Simulation summary

TaBa3O6 (#12) by r2SCAN meta-GGA -> density 6.54 g/cm³
Pd3Cs2Se4 (#69) by r²SCAN+rVV10 -> elastic constant (C44) 11.4 GPa, elastic constant (C55) 5.7 GPa, elastic constant (C66) 14.3 GPa